Calculated properties

Ta7Cu6 (R-3m) by PET-OMAD-S (machine-learned potential) => formation enthalpy 0.00 eV/atom
ordered Sn0.1Ge0.3Si0.6 (Imm2) by MS0 (remark: doubtful: it includes the strain energy of another functional's geometry) => formation enthalpy 0.07 eV/atom
Ag3Cu2Sn (Cmmm) by HSE => formation enthalpy 0.06 eV/atom
BaTiP2 (R-3m) by GGA-PBEsol => formation enthalpy -0.98 eV/atom
Ta6PtAl (Pm-3) by MACE-MPA-0 (machine-learned potential) => formation enthalpy -0.30 eV/atom
IrRuSr (Imma) by SevenNet-0 (machine-learned potential) => formation enthalpy -0.03 eV/atom
C2CrN2W3 (P-6m2) by vdW-DF-cx (remark: doubtful: it includes the strain energy of another functional's geometry) => formation enthalpy -0.45 eV/atom
CGaMnNb (P-6m2) by PET-OMat-S (machine-learned potential) => formation enthalpy -0.32 eV/atom
HfMgSb2Ti2 (I4mm) by vdW-DF-C09 => formation enthalpy -0.39 eV/atom
Ba2Pt2Pd2Sb3 (I-4m2) by r²SCAN+D3(BJ)-ATM => formation enthalpy -0.85 eV/atom
CuMoP2Se6 (C2/m) by r²SCAN+rVV10 => formation enthalpy -0.17 eV/atom
CsNa2OCl (P4/mbm) by DFT-LDA => formation enthalpy -1.72 eV/atom
AlKS2 (C2) by DFT-LDA (remark: doubtful: it includes the strain energy of another functional's geometry) => formation enthalpy -1.34 eV/atom
nickel pyrovanadate (C2/c) by WC (remark: not the ground state; doubtful: it includes the strain energy of another functional's geometry) => formation enthalpy -1.78 eV/atom
CClN (R3m) by r²SCAN+D3(BJ)+SOC => formation enthalpy 0.29 eV/atom
Cu2MgSnTe4 (Amm2) by SevenNet-l3i5 (machine-learned potential) => formation enthalpy -0.31 eV/atom